First-principles data

SG4 predicts that a Hg-for-Ga substitution (site 1 of 2) in rhombohedral Ag2 Al6 Ga3 (R-3m) (1 of 12 replaced) (remark: doubtful: it includes the strain energy of another functional's geometry) has an energy of substitution of 0.40 eV.

r2SCAN predicts that F substituting for O (next to 3 Ga and 1 Ni) in NiGa2O4 (Imma) (1 in 16) (remark: not the ground state) has an energy of substitution of 1.33 eV.

PBEsol predicts that an As-for-Sn substitution (next to 2 Si and 2 Sn) in triclinic Si1 Sn1 (P1) (1 of 16 replaced) has an energy of substitution of -0.02 eV.

PET-OMat-S (machine-learned potential) gives a La-for-Ca substitution in tetragonal Ba2 Ca1 Mg3 (P4/mmm) (1 of 4 replaced) an energy of substitution of -0.08 eV.

HSE06 gives a Cl-for-S substitution (next to 1 Sb) in triclinic Ba3 Cu2 Rb2 S10 Sb2 (P-1) (1 of 20 replaced) an energy of substitution of -0.54 eV.

r2SCAN+rVV10 predicts that a Mo-for-Si substitution in C40 CrSi2 (P6222) (1 of 18 replaced) (remark: doubtful: it includes the strain energy of another functional's geometry) has an energy of substitution of 2.89 eV.

rSCAN predicts that a Mn-for-Ge substitution in wurtzite-derived MgGeN2 (1 of 8 replaced) (remark: doubtful: it includes the strain energy of another functional's geometry) has an energy of substitution of 1.06 eV.

vdW-DF2 gives an In-for-Ag substitution (site 6 of 6) in trigonal Ag2 Cu1 (P3m1) (1 of 24 replaced) (remark: doubtful: it includes the strain energy of another functional's geometry) an energy of substitution of 0.31 eV.

r2SCAN gives a Ni-for-Zn substitution (site 1 of 4) in monoclinic Mg1 O8 Zn7 (C2/m) (1 of 21 replaced) an energy of substitution of 0.79 eV.

HSE06 predicts that a Ge-for-Al substitution (7-fold site) in rhombohedral Al3 Pd4 Y1 (R-3m) (1 of 12 replaced) has an energy of substitution of 0.59 eV.

PBEsol gives a Ra-for-Cs substitution in trigonal Cs1 N1 O2 (P3121) (1 of 9 replaced) an energy of substitution of -0.73 eV.

PBEsol predicts that a Hf-for-Nb substitution in monoclinic Cr1 N4 Nb1 Ti2 (P2/m) (1 of 4 replaced) has an energy of substitution of -1.27 eV.